Simulation summary

When the CHCHCCHCO* fragmentation step giving CHCHCCH* + CO* on an Ir(100) slab is calculated with harmonic transition-state theory on r2SCAN+rVV10//rev-vdW-DF2 (remark: the same calculation in rev-vdW-DF2 missed its lab check on barriers), the log10 of the forward rate constant in s⁻¹ (200 °C) is 10.0, the log10 of the forward rate constant in s⁻¹ (300 °C) is 10.5, the log10 of the forward rate constant in s⁻¹ (400 °C) is 10.9 and the log10 of the backward rate constant in s⁻¹ (300 °C, per site at unit coverages) is 0.2. When the reaction Ru(C6H6)(tmm)* → Ru(CH2C(CH)CH2)(C6H6)* + H* on Ru(0001) precovered with 10.1 O per nm² (1.59 nm² cell, tmm: trimethylenemethane) is calculated with harmonic transition-state theory on RPBE//rev-vdW-DF2 (remark: may be too fast, as any rise to the separated fragments isn't counted; the reactant is unbound in this method, so this means little), the log10 of the forward rate constant in s⁻¹ (200 °C) is 1.1, the log10 of the forward rate constant in s⁻¹ (300 °C) is 3.2 and the log10 of the forward rate constant in s⁻¹ (400 °C) is 4.8. We ran harmonic transition-state theory on rev-vdW-DF2 on the reaction MoO2(acac)2* → MoO(acac)2* + O* on Mo(110) precovered with 5.7 CH3 per nm² (1.75 nm² cell, acac: acetylacetonate) (remark: this method missed its lab check on clean surfaces' barriers; no saddle, and the path may rise further; may be too fast, as any rise to the separated fragments isn't counted) and found that its log10 of the forward rate constant in s⁻¹ (200 °C) is 9.6, its log10 of the forward rate constant in s⁻¹ (300 °C) is 10.1, its log10 of the forward rate constant in s⁻¹ (400 °C) is 10.4 and its log10 of the reaction probability per collision from the gas (300 °C, if the layer doesn't block it) is 0.0. We ran harmonic transition-state theory on rev-vdW-DF2 on the elementary step CH3CH2OH(ad) → CH3CHOH(ad) + H(ad) on acac-modified Rh(111) (ligand density 1.9 nm⁻²) (1.57 nm² cell, acac: acetylacetonate) (remark: this method missed its lab check on clean surfaces' barriers) and found that its log10 of the forward rate constant in s⁻¹ (200 °C) is 5.3, its log10 of the forward rate constant in s⁻¹ (300 °C) is 6.6, its log10 of the forward rate constant in s⁻¹ (400 °C) is 7.5 and its log10 of the backward rate constant in s⁻¹ (300 °C, per site at unit coverages) is 8.1.